O dangling bond (backed by one Si) with added CH3 near the interface of SiO2 on the polar faces of 4H-SiC, 3.3 Å inside the amorphous SiO<sub>2</sub> layer from interface 1, which it forms with the Si face ((0001)) of 4H-SiC by DFT-r2SCAN (remark: one site in one model; this method missed its lab check) → bond length C-H (q = 0) 1.084 Å, harmonic C–H stretching wavenumber in charge state 0 3136 cm-1, anharmonic ν(C-H), q = 0 3015 cm-1, C-D stretch frequency in the harmonic approximation, charge state 0 2303 cm-1, anharmonic C-D stretching frequency, charge state 0 2237 cm-1